DFT results

Within r2SCAN+rVV10, the tetragonal P42/nmc phase of Hf$_{0.5}$Zr$_{0.5}$O$_{2}$ with Al (6.25% of cation sites) and Gd (6.25% of cation sites), charge-balanced by vacancies on 3.12% of the O sublattice (stress-free, one quasi-random Hf14Zr14Al2Gd2O62 cell) (remark: the tetragonal cell is distorted, and is tetragonal only on average) is found to have an average transverse effective charge Z*$_{T}$ of Al of 3.14 e, an average transverse effective charge Z*$_{T}$ of Hf of 5.17 e, an average transverse effective charge Z*$_{T}$ of Zr of 5.31 e, an average transverse effective charge Z*$_{T}$ of Gd of 4.04 e and an average transverse effective charge Z*$_{T}$ of O of -2.60 e.
wurtzite AlN with Y on 8.33% of the cation sites ((0001) film at +3% biaxial strain, one quasi-random Al44Y4N48 cell) was studied in r2SCAN+rVV10, where its (Z*$_{11}$ + Z*$_{22}$)/2 of Al, mean, with axis 3 along c equals 2.57 e, its mean Z*$_{zz}$ of Al (z ∥ c) equals 2.75 e, its (Z*$_{11}$ + Z*$_{22}$)/2 of Y, mean, with axis 3 along c equals 3.14 e, its mean Z*$_{zz}$ of Y (z ∥ c) equals 3.45 e, its (Z*$_{11}$ + Z*$_{22}$)/2 of N, mean, with axis 3 along c equals -2.61 e and its mean Z*$_{zz}$ of N (z ∥ c) equals -2.81 e.
Hf$_{0.5}$Zr$_{0.5}$O$_{2}$ in the tetragonal P42/nmc phase with 6.25% aluminum and 6.25% tantalum substitution on the cation sublattice (clamped to the polar phase's (001) plane at +2% biaxial strain, in its own lowest orientation, one quasi-random Hf14Zr14Al2Ta2O64 cell) was studied in r2SCAN+rVV10 (remark: the tetragonal cell is distorted, and is tetragonal only on average), where its average transverse effective charge Z*$_{T}$ of Al equals 3.25 e, its average transverse effective charge Z*$_{T}$ of Hf equals 5.18 e, its average transverse effective charge Z*$_{T}$ of Zr equals 5.25 e, its average transverse effective charge Z*$_{T}$ of Ta equals 6.02 e and its average transverse effective charge Z*$_{T}$ of O equals -2.57 e.
wurtzite AlN with Be on 2.08% of the cation sites and O on 2.08% of the anion sites (stress-free, one quasi-random Al47BeN47O cell) was studied in r2SCAN+rVV10, where its (Z*$_{11}$ + Z*$_{22}$)/2 of Al, mean, with axis 3 along c equals 2.53 e, its mean Z*$_{zz}$ of Al (z ∥ c) equals 2.68 e, its (Z*$_{11}$ + Z*$_{22}$)/2 of Be, mean, with axis 3 along c equals 1.70 e, its mean Z*$_{zz}$ of Be (z ∥ c) equals 1.93 e, its (Z*$_{11}$ + Z*$_{22}$)/2 of N, mean, with axis 3 along c equals -2.52 e and its mean Z*$_{zz}$ of N (z ∥ c) equals -2.67 e.
Within r2SCAN+rVV10, Si-doped wurtzite AlN with Si on 6.25% of cation sites and charge-compensating vacancies on 2.08% of cation sites ((0001) film at -2% biaxial strain, one quasi-random Al44Si3N48 cell) is found to have a (Z*$_{11}$ + Z*$_{22}$)/2 of Al, mean, with axis 3 along c of 2.54 e, a mean Z*$_{zz}$ of Al (z ∥ c) of 2.68 e, a (Z*$_{11}$ + Z*$_{22}$)/2 of Si, mean, with axis 3 along c of 3.06 e, a mean Z*$_{zz}$ of Si (z ∥ c) of 3.16 e, a (Z*$_{11}$ + Z*$_{22}$)/2 of N, mean, with axis 3 along c of -2.52 e and a mean Z*$_{zz}$ of N (z ∥ c) of -2.65 e.
Within r2SCAN+rVV10, B4-type AlN with 25% of its cation sites occupied by In, columnar dopant ordering along the c axis (stress-free, Al36In12N48 cell) is found to have a (Z*$_{11}$ + Z*$_{22}$)/2 of Al, mean, with axis 3 along c of 2.58 e, a mean Z*$_{zz}$ of Al (z ∥ c) of 2.64 e, a (Z*$_{11}$ + Z*$_{22}$)/2 of In, mean, with axis 3 along c of 2.66 e, a mean Z*$_{zz}$ of In (z ∥ c) of 3.04 e, a (Z*$_{11}$ + Z*$_{22}$)/2 of N, mean, with axis 3 along c of -2.60 e and a mean Z*$_{zz}$ of N (z ∥ c) of -2.74 e.
tetragonal (P42/nmc) HfO2 with Al on 6.25% of the cation sites and compensating vacancies on 1.56% of the O sites, with the dopants filling adjacent cation planes in turn, normal to the polar phase's c axis (stress-free, Hf30Al2O63 cell) was studied in r2SCAN+rVV10 (remark: the tetragonal cell is distorted, and is tetragonal only on average), where its average transverse effective charge Z*$_{T}$ of Al equals 3.12 e, its average transverse effective charge Z*$_{T}$ of Hf equals 5.17 e and its average transverse effective charge Z*$_{T}$ of O equals -2.56 e.
Within r2SCAN+rVV10, wurtzite-structure Al$_{0.75}$Sc$_{0.25}$N with 8.33% of its cation sites occupied by Y ((0001) film at -3% biaxial strain, one quasi-random Al32Sc12Y4N48 cell) is found to have a (Z*$_{11}$ + Z*$_{22}$)/2 of Al, mean, with axis 3 along c of 2.61 e, a mean Z*$_{zz}$ of Al (z ∥ c) of 2.71 e, a (Z*$_{11}$ + Z*$_{22}$)/2 of Y, mean, with axis 3 along c of 3.26 e, a mean Z*$_{zz}$ of Y (z ∥ c) of 3.30 e, a (Z*$_{11}$ + Z*$_{22}$)/2 of Sc, mean, with axis 3 along c of 3.07 e and a mean Z*$_{zz}$ of Sc (z ∥ c) of 3.19 e.
wurtzite-structure Al$_{0.67}$Sc$_{0.33}$N with 4.17% of its cation sites occupied by Y (stress-free, one quasi-random Al30Sc16Y2N48 cell) was studied in r2SCAN+rVV10, where its (Z*$_{11}$ + Z*$_{22}$)/2 of Al, mean, with axis 3 along c equals 2.65 e, its mean Z*$_{zz}$ of Al (z ∥ c) equals 2.75 e, its (Z*$_{11}$ + Z*$_{22}$)/2 of Sc, mean, with axis 3 along c equals 3.01 e, its mean Z*$_{zz}$ of Sc (z ∥ c) equals 3.27 e, its (Z*$_{11}$ + Z*$_{22}$)/2 of Y, mean, with axis 3 along c equals 3.23 e and its mean Z*$_{zz}$ of Y (z ∥ c) equals 3.38 e.
wurtzite AlN with In on 8.33% of the cation sites and Lu on 8.33% of the cation sites (stress-free, one quasi-random Al40In4Lu4N48 cell) was studied in r2SCAN+rVV10, where its (Z*$_{11}$ + Z*$_{22}$)/2 of Al, mean, with axis 3 along c equals 2.57 e, its mean Z*$_{zz}$ of Al (z ∥ c) equals 2.70 e, its (Z*$_{11}$ + Z*$_{22}$)/2 of In, mean, with axis 3 along c equals 2.67 e, its mean Z*$_{zz}$ of In (z ∥ c) equals 2.90 e, its (Z*$_{11}$ + Z*$_{22}$)/2 of Lu, mean, with axis 3 along c equals 2.80 e and its mean Z*$_{zz}$ of Lu (z ∥ c) equals 3.17 e.
Within r2SCAN+rVV10, AlN (wurtzite), In content 12.5% and Gd content 12.5% of cation sites (stress-free, one quasi-random Al36In6Gd6N48 cell) is found to have a (Z*$_{11}$ + Z*$_{22}$)/2 of Al, mean, with axis 3 along c of 2.60 e, a mean Z*$_{zz}$ of Al (z ∥ c) of 2.71 e, a (Z*$_{11}$ + Z*$_{22}$)/2 of Gd, mean, with axis 3 along c of 3.19 e, a mean Z*$_{zz}$ of Gd (z ∥ c) of 3.31 e, a (Z*$_{11}$ + Z*$_{22}$)/2 of In, mean, with axis 3 along c of 2.70 e and a mean Z*$_{zz}$ of In (z ∥ c) of 3.04 e.
Within r2SCAN+rVV10, Al$_{0.75}$Sc$_{0.25}$N (wurtzite), Zn content 4.17% and Hf content 4.17% of cation sites (stress-free, one quasi-random Al32Sc12Hf2Zn2N48 cell) is found to have a (Z*$_{11}$ + Z*$_{22}$)/2 of Al, mean, with axis 3 along c of 2.63 e, a mean Z*$_{zz}$ of Al (z ∥ c) of 2.76 e, a (Z*$_{11}$ + Z*$_{22}$)/2 of Hf, mean, with axis 3 along c of 3.60 e, a mean Z*$_{zz}$ of Hf (z ∥ c) of 4.09 e, a (Z*$_{11}$ + Z*$_{22}$)/2 of Sc, mean, with axis 3 along c of 3.02 e and a mean Z*$_{zz}$ of Sc (z ∥ c) of 3.28 e.